Simulation summary

With PBEsol, we obtain for HgK4P2 in R-3m, #166 (-0.5% equibiaxial strain in (11-20)) a me* of 0.29 m0.
With PBEsol, we obtain for LiBiO3 in R3c (on the lattice of LiNbO3) a me* of 0.44 m0.